HSE06 on r²SCAN geometries predicts that an O atom (bonded to 2 In, 1 Ga and 1 Zn; 2.68 Å from the defect) at interstitial H (charge +1; as a hydroxyl; nearest metals Ga at 2.3 Å, Zn at 2.4 Å, Zn at 2.5 Å, Zn at 2.6 Å and In at 3.1 Å) in amorphous In-Ga-Zn-O (In:Ga:Zn = 1:1:2) (remark: such values missed their lab check; a learned potential made the glass) has a ¹⁷O quadrupole coupling constant (C_Q) of 1.75 MHz.
RPBE//rev-vdW-DF2 predicts that the reaction 3 Rh(acac)3(g) + 4/3 Si3H8(g) → Rh3Si4(s) + 9 CH3CCH(g) + 63/8 CH2CO(g) + 9/4 CO2(g) + 16/3 H2(g) + 45/8 H2O(g) (acac: acetylacetonate) (remark: this method missed its lab check, putting depositions too far uphill) has a reaction energy (electronic) of 16.31 eV, a Gibbs free energy of reaction at 200 °C and 1 bar partial pressure of each gas of -5.48 eV, a Gibbs free energy of reaction at 300 °C and 1 bar partial pressure of each gas of -9.53 eV and a Gibbs free energy of reaction at 400 °C and 1 bar partial pressure of each gas of -13.55 eV.
transition-state theory on rev-vdW-DF2//r²SCAN+rVV10 gives the reaction Ru(C6H6)(chd) → Ru(chd)* + C6H6* (Ru(C6H6)(chd) = (benzene)(1,3-cyclohexadiene)ruthenium) at a full inhibitor layer of acetylacetone (enol) (bound by Hacac → C5H7O2* + ½ H2; 3.4 per nm²) on bare TiN(100) (1.78 nm² cell, gas at 10 Pa) (remark: not checked against measurements; a structure isn't fully relaxed; a surface atom is drawn up, over an unknown barrier; from a constrained structure, not a true saddle; its electronic state is in doubt; with estimated vibrations) a common logarithm of the forward reaction rate coefficient (per second, from the adsorbed state) at 250 °C of -47.3.
r²SCAN+rVV10 predicts that a free-standing (011) film of 10 cation layers cut from polar orthorhombic (Pca21) Hf0.5Zr0.5O2 (polar axis c, Hf and Zr in alternate planes, bare) (remark: not checked against measurements; it may have no barrier to the lower form; only metastable) has a mean cation q_Bader (cation layer 1 from the +P face) of 2.57 e, a mean cation q_Bader (cation layer 2 from the +P face) of 2.64 e, a mean cation q_Bader (cation layer 3 from the +P face) of 2.67 e, a mean cation q_Bader (cation layer 4 from the +P face) of 2.67 e, a mean cation q_Bader (cation layer 5 from the +P face) of 2.67 e and a mean cation q_Bader (cation layer 6 from the +P face) of 2.67 e.